{"formula": "trigonal ordered InP0.25As0.25Sb0.5", "sg": "#156", "case": "(0001)-plane biaxial strain: -2.25%", "xc": "PBEsol", "energy relative to the unstrained cell [meV/atom]": 11.49, "mean in-plane stress, positive in tension [GPa]": -2.519}
{"formula": "tetragonal BAlN2", "sg": "#115", "xc": "PBEsol", "energy relative to the Cm structure [meV/atom]": 4.97}